Simulation summary

gaseous YCl3(NH3), name: amminetrichloroyttrium by binary-encounter-Bethe (BEB) theory on G0W0 levels//ωB97X-D3(BJ) (remark: not checked against measurements) → total electron ionization cross section at 12 eV 0.413 Å², total electron ionization cross section at 15 eV 3.38 Å², total electron ionization cross section at 20 eV 7.67 Å², total electron ionization cross section at 30 eV 13.2 Å², total electron ionization cross section at 50 eV 17.4 Å², total electron ionization cross section at 70 eV 18.0 Å²
V_Si near the interface of HfO2/SiO2 on Si0.5Ge0.5(001) strained to Si, 7.4 Å into the Si0.5Ge0.5 from interface 1, the upper (001) face of Si0.5Ge0.5 against SiO2, at a site bonded to 4 Si by HSE06 (remark: one site in one model; the defect moves or rebonds away from this site; its rebonding leaves an atom further out short of a bond; not converged with the cell's size; this method missed its lab check) → ε(+1/-2) − E_VBM, Si0.5Ge0.5 0.19 eV, depth of the (+1/-2) level below the Si0.5Ge0.5 conduction band minimum 0.54 eV, trap energy ET − EV for the +1/-2 transition, with respect to the a-SiO2 valence band 4.71 eV, CTL (+1/-2) depth below the a-SiO2 CBM 2.77 eV, trap energy ET − EV for the +1/-2 transition, with respect to the a-HfO2 valence band 3.92 eV, CTL (+1/-2) depth below the a-HfO2 CBM 1.63 eV
diamond-cubic Ge in #227, substitutional B complexed with an interstitial Li atom, in its lowest form at each charge by HSE06 → Ω_rel at q = 0 -15.3 Å^3, strain derivative of the formation energy in charge state 0 under tensile biaxial strain in the (001) plane 90 meV/%, strain sensitivity of the defect formation energy under [110] uniaxial tensile stress, signed minimum over orientations (q = 0) 39 meV/%, highest slope of formation energy vs. tensile strain among defect orientations, uniaxial stress along [110], charge 0 49 meV/%
the aqueous cleavage of the Si-N bond of Si(OSiH3)(NH2)2-NHSiH3 (a cluster model of silicon oxynitride) by HF with H3PO4, 3 further explicit waters, etchant at 1 mol/L, its parts already together, associative path by B3LYP-D4/C-PCM (remark: this method missed its lab check; probably overstates the barrier, as another protonated group would leave first; another of the molecules may react from a side branch more easily; ωB97M-V's Si-N barriers are far below those from measured etch rates) → free-energy increase ΔG at 25 °C between the two states identified by ωB97M-V as setting the barrier 78.7 kJ/mol
diamond (C), interstitial Zn atom by HSE06 (remark: a lower state may be missing; not converged with the cell's size; this method missed its lab check on levels) → FWHM at 300 K of the luminescence from hole capture by a centre of charge -1 0.37 eV
bimolecular gas-phase exchange WO2Cl2 + SiH(CH3)3 → WH(O)2Cl + SiCl(CH3)3 by ωB97M-V//ωB97X-D3(BJ) (remark: not checked against measurements) → Δ‡H at 298 K (singlet PES, referenced to separated reactants) 70.8 kJ/mol
reaction Ti(N(CH3)2)Cl2* → TiCl2* + N(CH3)2* on Si-terminated C49-TiSi2(021) (axes a < c < b) by rev-vdW-DF2 → breaking Ti-N bond distance at the TS 2.95 Å, magnitude of the imaginary frequency at the transition state in the rigid-slab approximation 58 cm^-1, q_ads(TS), net Bader charge -0.42 e, ZPVE correction to the forward barrier height -0.02 eV
A-type La2O3, Sr substitutional on La complexed with an interstitial H atom, charge 0, C1 symmetry by HSE06 at r²SCAN's lattice → d(H–O) at the defect 0.968 Å, H···O distance from the defect H atom to the nearest acceptor it points toward 2.043 Å
polar orthorhombic (Pca21) HfO2 with S on 1.56% of the anion sites, stress-free, Hf32O63S cell by LDA (remark: not checked against measurements) → polycrystalline bulk modulus in the Hill approximation 233 GPa, Hill average of the shear modulus, μH 116 GPa
TiN(111), with a full layer of O in the places of the next N, and H on one O in three, band of the Si-O stretch of O bonded to Si and three Ti (mixed with the symmetric Ti-O stretch of O bonded to Si and three Ti; one mode per cell) at the reacting site after the step O-H* + SiMe3(NMe2) → O-SiMe3* + HNMe2, 0.9 nm² cell by GGA-PBEsol (remark: not checked against measurements; an idealized termination; the product may have lower forms) → IR band intensity per simulation cell (electric field along the surface normal) 84 km/mol
orthorhombic Nb5B6 in #65, averaged over orientations, single crystal with fully diffuse surfaces, with the a axis shorter than b by RPBE + a Boltzmann size-effect model (remark: not checked against measurements; its bulk resistivity comes from a calculation that missed its lab check) → film resistivity ρ at t = 5 nm, T = 295 K 25.1 μΩ cm, film resistivity ρ at t = 10 nm, T = 295 K 19.1 μΩ cm, film resistivity ρ at t = 20 nm, T = 295 K 15.9 μΩ cm, film resistivity ρ at t = 50 nm, T = 295 K 14.0 μΩ cm
amorphous In-Zn-O with In:Zn = 1:5, Zn atom (neighbours O at 1.94, 1.96 and 2.03 Å; H at 1.70 Å; nearest metal Zn at 3.00 Å; 1.7 Å from the defect) at an O vacancy holding one H (charge -1; as H on metal; the missing O was bonded to 2 In and 2 Zn; nearest metals Zn at 1.8 Å, In at 2.3 Å, In at 2.4 Å, Zn at 2.7 Å and Zn at 3.6 Å) by HSE06 on r²SCAN geometries (remark: such values missed their lab check; a learned potential made the glass; it may ionize in a larger cell; metals trap two of the electrons, and in HSE06 such forms are almost never as stable as charge +1) → ⁶⁷Zn C_Q 13.1 MHz, asymmetry parameter of the nuclear quadrupole interaction 0.66